formula & symmetry & case & method & remark & result \\
\hline
orthorhombic PVO4 & Cmmm, orthorhombic & - & SevenNet-0 (machine-learned potential) & not the ground state & G_H 111.4 GPa; modulus of elasticity (Hill average) 292.5 GPa \\
tetragonal CoNi3Si8 & P4/mmm, tetragonal & - & DFT-PBE & - & enthalpy of formation -0.4 eV per atom \\
cubic Y3PbC & Pm-3m, cubic & - & DFT (LDA) & - & volume per atom 22 Å³/atom \\
NiCl2 & - & 2D form, +1.2% biaxial strain in its plane & PET-OMat-S (machine-learned potential) & without LO-TO splitting & highest Γ-point phonon frequency 256 cm⁻¹ \\